First-principles data

LAK predicts that KCuSe (P6_3/mmc, no. 194) has a calculated energy gap at the LAK level of 0.78 eV.
LAK gives Zr3Pt3Sb4 (I-43d, no. 220) a calculated energy gap at the LAK level of 0.95 eV.